{"formula": "model 2 of the amorphous SiO2/amorphous InGaZnO4 heterostructure", "case": "In atom (bonded to 4 O at 2.10 to 2.12 Å and 1 N at 2.13 Å; bonded to the added N; 0.1 Å into the amorphous InGaZnO4 from the interface) at an O vacancy with added N (charge -1; 1.7 Å into the amorphous SiO2 from the interface) in a stack", "xc": "PBEsol ΔSCF on HSE06 geometries", "remark": "atoms' shifts narrowly missed their lab check; one small model of the interface", "In 3d XPS peak shift toward higher binding energy from the average position inside the amorphous InGaZnO4 before the defect is introduced [eV]": -0.17, "initial-state (IS) core-level shift ΔE_IS of In 3d, with the mean binding energy inside the defect-free amorphous InGaZnO4 taken as zero [eV]": -0.37, "core-hole screening part of the indium 3d XPS peak shift from the mean position inside the defect-free amorphous InGaZnO4 layer [eV]": 0.20}
{"formula": "indium zinc oxide (amorphous, 5 In per 1 Zn)", "case": "In atom (neighbours O at 2.03, 2.03, 2.16, 2.21 and 2.30 Å; nearest metal In at 3.11 Å; 2.54 Å from the defect) at interstitial H (charge +1; as a hydroxyl; nearest metals In at 2.5 Å, In at 2.6 Å, In at 2.7 Å, In at 2.8 Å and Zn at 2.9 Å)", "xc": "LAK ΔSCF on r2SCAN geometries", "remark": "not checked against measurements; a learned potential made the glass; without the cell's charged background, about 0.2 eV higher per unit of positive charge", "indium 3d core-level binding energy minus its mean value in the film without defects [eV]": 0.35}